DFT results

According to r²SCAN, C_N (site 1 of 3) in ordered Ta₀.₄Nb₀.₆N (Amm2, no. 38) (20% C) (remark: doubtful) has an average DOS within approximately ±0.4 eV of the Fermi level of 0.312 states/eV per atom.

At the LDA level, As_Ge (site 4 of 4) in Si₃CGe₂ (Cm, no. 8) (12.5% As) shows an average DOS within approximately ±0.4 eV of the Fermi level of 0.137 states/eV per atom.

According to PBE, Zn_Ag in Lu₂IrAgBi₂ (R3m, no. 160) (1 in 4) has an average DOS within approximately ±0.4 eV of the Fermi level of 0.211 states/eV per atom.

According to r²SCAN+D4, Se_S in CuS₂ (Pa3̄, no. 205) (6.25% Se) has an average DOS within approximately ±0.4 eV of the Fermi level of 0.484 states/eV per atom.

According to PBE, P_C in HfZr₂CN₂ (P3m1, no. 156) (25% P) has an average DOS within approximately ±0.4 eV of the Fermi level of 0.302 states/eV per atom.

According to r²SCAN, neutral Ti_Zr (site 2 of 2) in HfZr₂Ti₂N₅ (Cm, no. 8) (30-atom cell) has an average DOS within approximately ±0.4 eV of the Fermi level of 0.380 states/eV per atom.

At the r²SCAN level, a neutral Nb vacancy (next to 6 N) in Nb3CN2 (P-6m2) (24-atom cell) shows an average DOS within approximately ±0.4 eV of the Fermi level of 0.350 states/eV per atom.

According to rSCAN, neutral Vac_Te (next to 3 Pb and 3 Sn) in PbCdSnTe₃ (P3m1, no. 156) (24-atom cell) has an average DOS within approximately ±0.4 eV of the Fermi level of 0.227 states/eV per atom.

At the PBE level, a neutral Be vacancy (site 1 of 3) in Be12Pt (I4/mmm) (52-atom cell) shows an average DOS within approximately ±0.4 eV of the Fermi level of 0.147 states/eV per atom.

According to PBE, HfZrAu₃In₃ (Fmm2, no. 42) has an average DOS within approximately ±0.4 eV of the Fermi level of 0.618 states/eV per atom and a mixing enthalpy with respect to P4̄m2 Zr₂Au₃In₃ and P4̄m2 Hf₂Au₃In₃ of -0.317 meV atom⁻¹.

According to PBEsol, a neutral Al vacancy in YAl2 (Fd-3m) (24-atom cell) (remark: doubtful) has an average DOS within approximately ±0.4 eV of the Fermi level of 0.623 states/eV per atom.

At the PBEsol level, Mg₄InSb (R3̄m, no. 166) shows an average DOS within approximately ±0.4 eV of the Fermi level of 0.225 states/eV per atom.

At the PBEsol level, Ir₂PtCoSi₄ (Pm, no. 6) shows an average DOS within approximately ±0.4 eV of the Fermi level of 0.291 states/eV per atom.

At the r²SCAN level, ordered Ta₀.₅Nb₀.₅Se₄ (P422, no. 89) shows an average DOS within approximately ±0.4 eV of the Fermi level of 0.243 states/eV per atom.

According to PW91, Bi_Sn in La₃Sn (Pm3̄m, no. 221) (1 in 8) has an average DOS within approximately ±0.4 eV of the Fermi level of 1.239 states/eV per atom.

At the LDA level, neutral Vac_Pt in L12 Pt₃Fe (32-atom cell) shows an average DOS within approximately ±0.4 eV of the Fermi level of 1.089 states/eV per atom, a spin polarization P close to the Fermi level of -33.16 %, a cell spin magnetic moment of 31.72 μ_B and a maximum local spin moment of 3.120 μ_B.